{"formula": "Si substituting for Ru at the metastable form of the coincidence interface of RuAl(110) with O-terminated α-quartz SiO2(0001)", "case": "areal solute density 1/1.26 nm⁻², commensurate 10:6 surface cells, θ = 0°, ε(SiO₂) = 1.1%, -1%", "xc": "DFT-r2SCAN", "remark": "this method missed its lab check; an idealized interface, with no sites tried inside the SiO2; the partner has distorted; the clean interface may be only metastable; may not be fully relaxed; the host has moments that may be an artifact; the interface was relaxed in a higher electronic state; the conductor would break within itself first; the fracture surfaces are metastable; the bare oxygen-rich face may have a lower form", "change in Griffith work of interfacial separation per solute atom (Rice-Wang, negative if embrittling), solute on the RuAl fracture surface [eV]": 0.00, "change in work of separation per unit area, solute on the RuAl fracture surface [J m⁻²]": 0.00}
{"formula": "α-Al2O3", "sg": "R-3c", "case": "Sb on Al's site, charge +1, spin 1/2, about C3 symmetry, nucleus: O with 3 Al at 1.85 to 1.97 Å and 1 Sb at 2.04 Å, 2.04 Å from the atom with the most spin, mean of 3 alike", "xc": "DFT-HSE06", "remark": "this charge is never the stable one", "spin-up minus spin-down p occupation in the atom's PAW sphere [electrons]": 0.130}
{"formula": "SiOCH model surface of methylated a-SiO₂ (2.8 Si-CH₃/nm², 1.4 OH/nm²)", "case": "reaction CF3COOH → C2HO2F3(CH3)* (in which the surface's Si-C bond parts, with what it took from the surface in brackets), surface cell area 1.45 nm², p = 10 Pa", "xc": "transition-state theory on HSE06-D3(BJ)//r2SCAN+rVV10", "remark": "r2SCAN+rVV10 missed its lab check on sticking probabilities; one patch of a glass that a learned potential made; the slab may have a lower form; with estimated vibrations", "log10 of the net rate per site in s⁻¹ at 150 °C, ignoring competing reactions": -27.0, "log10 of the net rate per site in s⁻¹ at 250 °C, ignoring competing reactions": -22.0, "log10 of the net rate per site in s⁻¹ at 350 °C, ignoring competing reactions": -18.7, "log10 of the net rate per site in s⁻¹ at 450 °C, ignoring competing reactions": -16.2}
{"formula": "ZrO₂ with the tetragonal P42/nmc structure", "case": "epitaxially strained to the (011) plane of the polar phase at -2% biaxial strain, in its own lowest-energy orientation", "xc": "DFT (LDA)", "remark": "not checked against measurements", "one third of the trace of the optical dielectric tensor": 5.60}